{"compound": "In2SbAs", "space_group": "P4mm", "method": "PBE+D3(BJ)", "volume per atom [Å^3/atom]": 25.6}
{"compound": "WFe2Al", "space_group": "Fm-3m", "method": "DFT (PBE)", "remark": "not the ground state", "magnetic moment [μB per atom]": 0.22}